Task: estimate the r2SCAN+U result for Y2CrO5 (space group Pnma).
Answer: magnetic moment 0.00 μ_B/atom

Task: estimate the DFT-HSE06 result for Sr2MgIrO6 (space group I4/m).
Answer: computed band gap 1.53 eV

Task: estimate the DFT-r2SCAN result for L21 ScCo2Ge.
Answer: average Bader charge of Sc 1.42 e, average Bader charge of Co -0.46 e and average Bader charge of Ge -0.50 e

Task: estimate the DFT-r2SCAN result for CaLaN4 (space group C2).
Answer: rigidity modulus 35.4 GPa, Young's modulus 93.0 GPa, Poisson's ratio σ 0.31, ρ_calc 4.67 g cm⁻³, K 82.3 GPa and universal anisotropy 1.4